Calculated properties

Q: What does r2SCAN + T-matrix and Boltzmann transport give for a Zn interstitial (Zn_i) in zinc-blende indium arsenide (charge +2, no free-carrier scattering, 1e20 defects/cm³) (remark: this method missed its lab check on dopants that give free carriers; the defect's scattering is probably a little low; the host's gap nearly or wholly closes in this functional)?
A: The mean phonon-defect scattering rate at 0.5 THz (force-constant perturbation only) is 0.022 ns⁻¹, the mean phonon-defect scattering rate at 1 THz (force-constant perturbation only) is 2.1 ns⁻¹, the mean phonon-defect scattering rate at 1.5 THz (force-constant perturbation only) is 48 ns⁻¹ and the mean phonon-defect scattering rate at 2 THz (force-constant perturbation only) is 35 ns⁻¹.

Task: estimate the r2SCAN+rVV10 result for the reaction Si-N + H2S → Si-SH + H-N of one molecule with one Si-N bond in SiOCN glass (H atomic fraction 11%, model stoichiometry Si40O40N18C10H14) (at one 1.74 Å bond picked for a low transition state, with the attacked Si bonded to 1 O, 1 N and 2 C, and the leaving N to 1 H and 2 Si at angles of 113° and 121° to the bond, with the molecule beside it, before it reacts) (remark: the glass is a bond-switching model).
Answer: internuclear distance r between the attacked silicon and the leaving nitrogen 1.73 Å, distance between the attacked Si and the S of the molecule 3.45 Å, distance d(S–H) between the molecule's S and the H being transferred 1.34 Å and leaving N–transferred H separation 4.75 Å

Task: estimate the HSE06 on r2SCAN+rVV10 geometries result for monoclinic P21/c Hf0.5Zr0.5O2 doped with 12.5% Ti on the cation sites (clamped to the polar phase's (001) plane at -2% biaxial strain, in its own lowest orientation, one quasi-random Hf14Zr14Ti4O64 cell) (remark: not checked against measurements).
Answer: computed electronic band gap (counting any defect levels) 4.73 eV

Q: What does r2SCAN on HSE06 geometries give for the Ca–W complex (Ca_Hf–W_Hf) in monoclinic hafnia (P2_1/c) (charge +1, spin 1/2, about C1 symmetry, nucleus: O with 3 Hf at 2.04 to 2.16 Å, 2.61 Å from the atom with the most spin) (remark: this charge is never the stable one)?
A: The ¹⁷O nuclear quadrupole coupling e²Qq/h is -2.01 MHz and the atomic spin population (Voronoi partitioning) is 0.121 electrons.

Q: What does ωB97M-V/SMD//B3LYP-D4 give for H3O⁺-assisted cleavage of the Ge–N bond in GeF3-NH2 (a model cluster for the oxidized germanium nitride surface) by HF in water (3 further explicit waters, etchant at 1 mol/L, its parts already together, associative path) (remark: this method missed its lab check; in ωB97M-V/SMD it lies below a neighboring minimum, so is no barrier from that side)?
A: The TS2 free energy referenced to the free reactants (H-transfer step, T = 25 °C) is -11.8 kJ/mol.

Task: estimate the LC-ωPBE-D3(BJ)/SMD//B3LYP-D4 result for H3PO4 attack on a SiF3-NHBH2 cluster representing SiBN with Si–N bond rupture in aqueous medium (3 further explicit waters, etchant at 1 mol/L, associative path) (remark: this method missed its lab check; the change with temperature is unreliable; ωB97M-V's Si-N barriers are far below those from measured etch rates).
Answer: log₁₀(k_TST/s⁻¹) per bond (80 °C, [etchant] = 1 M) 2.8 and log₁₀(k_TST/s⁻¹) per bond (160 °C, [etchant] = 1 M) 2.7

Q: What does r2SCAN+rVV10 give for the etch step (*Ge)2(*GeH)Ge• + CH3Cl(g) → (*Ge)2(*GeH)GeCl + CH3(g) (the dangling bond taking Cl from CH3Cl) on Ge(100)-(2×1), with one H on each dimer atom (1.28 nm² cell) (remark: its k-points omit Γ, so the gap may be too wide)?
A: The computed initial thin-slab band gap including surface states is 0.75 eV, the computed band gap of the thin slab at the transition state, including surface states is 1.00 eV and the computed electronic gap of the thin product slab (surface states included, no gas-phase products present) is 1.39 eV.

Q: What does rev-vdW-DF2//r2SCAN+rVV10 give for the reaction 1/2 I2(g) → I(surface) on I-adsorbed Ru(10-10) (θ = 1.1 I/nm², initially adsorbate-free surface) (0.92 nm² cell) (remark: r2SCAN+rVV10 missed its lab check; r2SCAN+rVV10's magnetism here may be an artefact)?
A: The mean energy change of the reaction on going from zero to this coverage is -2.41 eV.

Task: estimate the r2SCAN result for an O atom (bonded to 2 Ga and 1 Zn; 3.95 Å from the defect) at an O vacancy with one H 3.8 Å away (charge -1; as H on metal; the missing O was bonded to 3 Ga; the metals nearest to the vacant site are Ga at 1.4 Å, In at 2.1 Å, Zn at 2.4 Å, Ga at 3.3 Å and Ga at 3.4 Å) in amorphous In-Ga-Zn oxide (In:Ga:Zn = 1:3:2) (remark: such values missed their lab check; a learned potential made the glass; metals trap two of the electrons, and in HSE06 such forms are almost never as stable as charge +1).
Answer: NQCC C_Q for ¹⁷O 4.80 MHz and ηQ 0.54

Q: What does r2SCAN+rVV10//rev-vdW-DF2 give for SiH3 adsorbed on Si-terminated tetragonal MoSi2(112) precovered with 1.8 C6H6 per nm² (1.65 nm² cell) (remark: the same calculation in rev-vdW-DF2 missed its lab check on clean surfaces; an adsorbed state may be short-lived; the clean surface's cell may differ in width)?
A: The change in adsorption energy relative to the clean surface (positive = weaker binding) is 0.25 eV.

Task: estimate the ωB97X-D3(BJ) result for the protonolysis reaction Hf(OH)Cl3(g) + H2O(g) → Hf(OH)2Cl2(g) + HCl(g).
Answer: molar activation entropy from infinitely separated reactants along the singlet reaction path at 1 bar and 298 K -136.3 J/(mol K) and vibrational zero-point component of Δ‡H on the singlet PES referenced to the separated reactants -5.7 kJ/mol

Q: What does r2SCAN+rVV10 give for the etch step (*O)3Si(CH3) + HF(g) → (*O)2SiF(CH3) + *OH (HF breaking the Si-O back bond) on α-cristobalite SiO2(101) with 4.9 Si-CH3 per nm² (1.63 nm² cell) (remark: the saddle covers only a later part of the step; so low a frequency is only rough)?
A: The lower limit of the transition-state imaginary vibrational frequency is 92 cm⁻¹.

Task: estimate the harmonic transition-state theory on RPBE//rev-vdW-DF2 result for the reaction CH2CH* → C2H2* + H* on Si-terminated HfSi(210) (axes b < c < a).
Answer: log10 of the forward rate constant in s⁻¹ at 200 °C 2.1, log10 of the forward rate constant in s⁻¹ at 300 °C 4.0, log10 of the forward rate constant in s⁻¹ at 400 °C 5.4 and log₁₀(k_−1/s⁻¹), reverse step, per site with θ = 1 for each reacting adsorbate, T = 300 °C 7.3

Task: estimate the rev-vdW-DF2 result for an ordered monolayer of the thiol C10H5F17S (R-SH → RS* + H*, R = 1H,1H,2H,2H-perfluorodecyl, H* on a surface anion) on bare (001)-oriented monoclinic ZrO2 surface (3.73 molecules per nm², 1 per cell) (remark: this kind of calculation missed its lab check; such changes were mostly too negative; the surface may rebuild to a lower form).
Answer: work function shift ΔΦ on coating (vacuum-level step, excluding band bending) 0.45 eV

Task: estimate the HSE06 on r2SCAN geometries result for InGaZnO4 in the R3m structure with 11.1% B occupancy of the Ga positions (dopant density 1.4×10²¹ cm⁻³) (crystal with Ga and Zn in separate layers, periodic array of neutral dopants, at the undoped r2SCAN lattice, site symmetry m, no spin-orbit coupling) (remark: not checked against measurements).
Answer: computed Eg (undoped host) 2.995 eV

Task: estimate the ωB97M-V/C-PCM//B3LYP-D4 result for the In(OH)2(H2O)-AsH2 + H2O2 reaction in water (In–As bond oxidation, cluster model of InAs) (6 further explicit waters, etchant at 1 mol/L, multistep oxidation) (remark: this method missed its lab check; the change with temperature is unreliable; probably too high, as this functional overestimates saddles with a long O-O bond; the metal has fewer neighbors than in many solids, so may react far more easily than its film; the metal may hold too few waters; ωB97M-V's barriers on metals are below measured ones).
Answer: log₁₀(k_TST/s⁻¹) per bond (80 °C, [etchant] = 1 M) -4.2

Q: What does HISS give for a Ge monovacancy near the interface between HfO2 and Ge(001) (4.7 Å into the Ge from interface 1, the upper (001) face of Ge against HfO2, at a site bonded to 4 Ge) (remark: one site in one model; not converged with the cell's size; the same calculation in HSE06 missed its lab check)?
A: The Hubbard U of the defect level, U_eff, with q = 0 as the middle charge state is 0.27 eV, the Hubbard U of the defect level, U_eff, with q = -1 as the middle charge state is 0.11 eV, the Hubbard U of the defect level, U_eff, with q = -2 as the middle charge state is 0.53 eV and the Hubbard U of the defect level, U_eff, with q = -3 as the middle charge state is 0.37 eV.

Task: estimate the RPBE ΔSCF on r2SCAN+rVV10 geometries result for a P atom (bonded to 2 Si and 2 Ti of the surface) of reacted PCl3 (split into P (on Si and Ti) and 3 × Cl (on Ti)) on bare TiSi2 (001) substrate (C54 phase) (coverage 0.64 per nm²) (remark: its lab check passed, but had no case like this; the thin slab distorts; the surface is metastable, as it has a lower form; other products may be lower).
Answer: P 2p3/2 core-level binding energy relative to EF (calibrated against one experimental peak) 128.49 eV

Q: What does ωB97X-D3(BJ) give for the MoH(O)2Cl + AlH3 → MoH2(O)2 + AlH2Cl ligand-exchange transition state in the gas phase (singlet path, step 1 of 2)?
A: The r(Mo–Cl) of the scissile bond is 2.28 Å, the Mo-Cl Mayer bond order (bond broken by the reaction) is 1.01, the r(Al–H) of the scissile bond is 2.03 Å, the Al-H Mayer bond order (bond broken by the reaction) is 0.25, the Mo–H separation for the bond created by the reaction is 1.79 Å and the MBO(Mo–H) for the bond formed during the reaction is 0.69.

Task: estimate the r2SCAN result for interstitial fluorine in amorphous indium zinc oxide (In:Zn = 2:1) (charge -1, as a fluoride ion, with F bonded to Zn at 1.95 Å, In at 2.30 Å, Zn at 2.47 Å) (remark: a learned potential made the glass).
Answer: highest harmonic LVM wavenumber of the defect in a rigid host 377 cm⁻¹ and net atomic charge of that F from Bader analysis -0.80 e

Q: What does r2SCAN+rVV10 give for a top La atom (originally bonded to 8 Cl) carrying 2 Br (the surface has 2 Cl fewer) on LaCl3(10-10) (1.96 nm² cell)?
A: The QTAIM charge of the La atom is 2.11 e, the summed ligand Bader charge is -1.33 e, the outward displacement of the La atom is 0.01 Å, the minimum La-surface bond length is 2.90 Å and the number of remaining La–surface bonds is 6.

Q: What does LC-ωPBE-D3(BJ)/SMD//B3LYP-D4 give for hydrolytic W–N bond cleavage with H3O⁺ in acidic aqueous solution (oxidised tungsten nitride surface modelled as a WO2(OH)-NHWO2OH cluster) (3 further explicit waters, etchant at 1 mol/L, hydrolysis) (remark: this method missed its lab check; the metal has fewer neighbors than in many solids, so may react far more easily than its film; the metal may hold too few waters; ωB97M-V's barriers on metals are below measured ones; forms with a further bridge, which can be much lower, were left out)?
A: The largest free energy barrier at 25 °C measured from the reactants or any preceding minimum is 45.2 kJ/mol and the log₁₀(k_TST/s⁻¹) per bond (25 °C, [etchant] = 1 M) is 4.9.

Q: What does r2SCAN give for the Be–H complex (Be_C–H_i) in cubic diamond (carbon) (charge 0, Cs symmetry, local vibrational mode: the highest of 3, an asymmetric C-H-Be stretch) (remark: may depend on the cell's size and k-points)?
A: The kinetic energy distribution (KED) fraction for the H atom in the defect is 0.94, the kinetic energy distribution (KED) fraction for one carbon atom 1.10 Å from the defect's hydrogen is 0.04, the kinetic energy distribution (KED) fraction for the Be atom in the defect is 0.02 and the angular deviation from ⟨111⟩ of the motion of the hydrogen atom in the defect is 5 degrees.

Task: estimate the G₀W₀@r2SCAN + r2SCAN relaxation energies result for Ir on Al's site in ScAl7N8 (Cm) (an ordered alloy, on the 2a site with 4 N neighbours at a mean 1.91 Å) (remark: spin-orbit coupling matters here, and is left out; less sure for a partly filled d or f shell; the host's gap may be too narrow; not converged with the cell's size; not checked against measurements).
Answer: charge-state transition level (2+/1+) referenced to the VBM 1.71 eV, charge-state transition level (1+/0) referenced to the VBM 2.60 eV and charge-state transition level (0/1-) referenced to the VBM 3.53 eV